Simulation summary

Task: estimate the r2SCAN result for the (213) surface of KFeO2 (I-42d) (remark: may be polar).
Answer: surface energy per unit area 1.0 J/m2

Q: What does r2SCAN+rVV10 give for CuSc2O4 (P21/c) (remark: the magnetic order is undecided)?
A: The magnetic moment per atom is 0.1 Bohr magnetons per atom.

Task: estimate the HSE06 result for PbMgO(CO3) (Pnma, orthorhombic).
Answer: V/N 13 Å³/atom

Task: estimate the r2SCAN result for MnInO(AsO4) (C2/c, monoclinic).
Answer: energy of the lowest non-altermagnetic order relative to the lowest altermagnetic order -3.9 meV per magnetic atom

Q: What does r2SCAN give for BaCo4Pt2 (P-3, trigonal)?
A: The V/N is 18 Å³/atom.

Q: What does r2SCAN give for Mn2CuZn (P4mm, tetragonal)?
A: The E_f is -0.1 eV per atom.

Task: estimate the r2SCAN+U result for DyNiPtO4 (P-1).
Answer: E_f -2.0 eV per atom

Q: What does r2SCAN+U+rVV10 give for HoCoFeCl7 (C2/m, monoclinic) (remark: 4f moments left out; the magnetic order is undecided)?
A: The largest atomic magnetic moment is 3.59 μB, the saturation magnetisation μ_0M_s is 0.00 T and the lowest energy among non-FM spin configurations, referenced to FM is 0.0 meV per magnetic atom.

Task: estimate the r2SCAN+rVV10 result for MnV4Te4 (Cm, monoclinic).
Answer: largest atomic magnetic moment 3.81 μB and saturation magnetisation μ_0M_s 0.06 T

Task: estimate the r2SCAN result for ThZr5Ni2 (P21/m, monoclinic).
Answer: bulk modulus B 98 GPa

Task: estimate the r2SCAN result for MgS (P42/mnm, tetragonal).
Answer: G-modulus 12 GPa and modulus of elasticity in tension 34 GPa

Q: What does r2SCAN give for MgTa2N4 (P212121, orthorhombic)?
A: The magnetic moment per atom is 0.0 Bohr magnetons per atom.

Q: What does r2SCAN+rVV10 give for Na2HgGe (0001) (P63/mmc, hexagonal)?
A: The surface energy per unit area is 0.3 J/m2.

Q: What does r2SCAN+rVV10 give for FeCN3H6S2 (C2/c)?
A: The ρ_calc is 1.91 g/cm^3, the energy relative to competing phases is 9 meV atom⁻¹ and the cohesive energy (E_coh) is 4.00 eV per atom.

Q: What does r2SCAN give for Ba2Cl3F13 (R-3, rhombohedral)?
A: The ρ_calc is 3.62 g/cm^3 and the cohesive energy (E_coh) is 2.89 eV per atom.

Q: What does r2SCAN give for CaAgTe2 (C2)?
A: The E_f is -1.0 eV per atom.